{"formula": "cubic Be4 Nb1 Tc1", "sg": "F4̄3m, No. 216", "xc": "r2SCAN", "elastic shear modulus [GPa]": 152, "elastic modulus [GPa]": 363}
{"formula": "monoclinic La2 O6 S1", "sg": "C2/c, No. 15", "xc": "r2SCAN", "elastic shear modulus [GPa]": 41, "elastic modulus [GPa]": 110}
{"formula": "hexagonal Ge1 Ta2 V3", "sg": "P6₃/mmc, No. 194", "xc": "r2SCAN", "elastic shear modulus [GPa]": 70, "elastic modulus [GPa]": 189}
{"formula": "tetragonal Ge1 Se3 Y4", "sg": "I4/mmm, No. 139", "xc": "r2SCAN", "elastic shear modulus [GPa]": 50, "elastic modulus [GPa]": 125}
{"formula": "monoclinic Mn1 O6 Pd3", "sg": "P2/m, No. 10", "xc": "r2SCAN+U", "elastic shear modulus [GPa]": 74, "elastic modulus [GPa]": 197}
{"formula": "triclinic Li12 Nb14 O42 Zn1", "sg": "P1, No. 1", "xc": "r2SCAN", "elastic shear modulus [GPa]": 66, "elastic modulus [GPa]": 167}
{"formula": "TaWCo6", "sg": "P-6m2", "xc": "r2SCAN", "elastic shear modulus [GPa]": 117, "elastic modulus [GPa]": 300}
{"formula": "cubic Mg1 Pt7", "sg": "Fm3̄m, No. 225", "xc": "r2SCAN", "elastic shear modulus [GPa]": 73, "elastic modulus [GPa]": 199}
{"formula": "tetragonal Sb1 Sc1 Y1", "sg": "P4/nmm, No. 129", "xc": "r2SCAN+rVV10", "elastic shear modulus [GPa]": 48, "elastic modulus [GPa]": 119}
{"formula": "Tl2Cu2ZrTe4", "sg": "C2/m", "xc": "r2SCAN+rVV10", "elastic shear modulus [GPa]": 19, "elastic modulus [GPa]": 48}
{"formula": "rhombohedral Ag1 Al4", "sg": "R3̄m, No. 166", "xc": "r2SCAN", "elastic shear modulus [GPa]": 43, "elastic modulus [GPa]": 112}
{"formula": "monoclinic Al3 Mn4", "sg": "C2/m, No. 12", "xc": "r2SCAN", "elastic shear modulus [GPa]": 57, "elastic modulus [GPa]": 136}
{"formula": "X1-Tm₂SiO₅", "xc": "r2SCAN", "elastic shear modulus [GPa]": 51, "elastic modulus [GPa]": 134}
{"formula": "cubic Co8 N1", "sg": "Fm3̄m, No. 225", "xc": "r2SCAN", "elastic shear modulus [GPa]": 100, "elastic modulus [GPa]": 261}
{"formula": "tetragonal Ge2 Mn2 Tb1", "sg": "I4/mmm, No. 139", "xc": "r2SCAN", "elastic shear modulus [GPa]": 53, "elastic modulus [GPa]": 132}
{"formula": "hexagonal Mo4 Ni3", "sg": "P6/mmm, No. 191", "xc": "r2SCAN", "elastic shear modulus [GPa]": 94, "elastic modulus [GPa]": 251}
{"formula": "monoclinic Hf3 N4 Y1", "sg": "C2/m, No. 12", "xc": "r2SCAN", "elastic shear modulus [GPa]": 170, "elastic modulus [GPa]": 415}
{"formula": "orthorhombic N1 Pt1 Ti2", "sg": "Cmcm, No. 63", "xc": "r2SCAN", "elastic shear modulus [GPa]": 92, "elastic modulus [GPa]": 243}
{"formula": "orthorhombic Fe1 Ga1 Mn14", "sg": "Cmmm, No. 65", "xc": "r2SCAN", "elastic shear modulus [GPa]": 54, "elastic modulus [GPa]": 135}
{"formula": "Mg13Ir3", "sg": "R-3c", "xc": "r2SCAN", "elastic shear modulus [GPa]": 29, "elastic modulus [GPa]": 75}
{"formula": "alpha-NaVO3", "sg": "C2/c", "xc": "r2SCAN+rVV10", "elastic shear modulus [GPa]": 21, "elastic modulus [GPa]": 53}
{"formula": "orthorhombic Ga1 Ge2 Na5", "sg": "Ibam, No. 72", "xc": "r2SCAN", "elastic shear modulus [GPa]": 10, "elastic modulus [GPa]": 26}
{"formula": "orthorhombic Ge1 Pt1 Zn1", "sg": "Pnma, No. 62", "xc": "r2SCAN", "elastic shear modulus [GPa]": 28, "elastic modulus [GPa]": 76}
{"formula": "trigonal Cs2 O3 Te1", "sg": "P321, No. 150", "xc": "r2SCAN", "elastic shear modulus [GPa]": 8, "elastic modulus [GPa]": 21}